Computed values

Task: estimate the HSE06 result for a vacancy of B in BN (F-43m) (charge -2, spin 1/2, about C3v symmetry, nucleus: B with 4 N at 1.56 to 1.57 Å, 2.86 Å from the atom with the most spin, mean of 3 alike) (remark: in a test radical the isotropic part was over 25% off the all-electron value).
Answer: isotropic ¹¹B hyperfine coupling constant -2.14 MHz and axial part b of the boron-11 hyperfine tensor (where A∥ = a + 2b) 0.79 MHz